First-principles data

crystal & case & method & remark & result \\
\hline
free-standing (001) slab of antipolar orthorhombic (Pbca) HfO$_2$ with 5 cation layers & Miller indices referred to a 10.0 × 5.2 × 5.0 Å cell, clean surface & r2SCAN+rVV10 & not checked against measurements & surface energy (mean of both faces) 2.21 J/m^2; ΔE$_{tot}$ w.r.t. the bulk P21/c phase 742.4 meV per cation; bulk energy of the parent phase with respect to monoclinic P21/c bulk 24.0 meV per cation; magnitude of the vacuum-level offset between the two faces 0.00 eV \\
free-standing ZrO$_2$ slab (parent phase: non-polar orthorhombic Pbcn, orientation: (101), cation layers: 7) & Miller indices referred to a 5.0 × 5.6 × 5.2 Å cell, clean surface & r2SCAN+rVV10 & not checked against measurements; the Pbcn crystal isn't quite a minimum & surface energy (mean of both faces) 1.72 J/m^2; ΔE$_{tot}$ w.r.t. the bulk P21/c phase 763.2 meV per cation; magnitude of the vacuum-level offset between the two faces 0.60 eV \\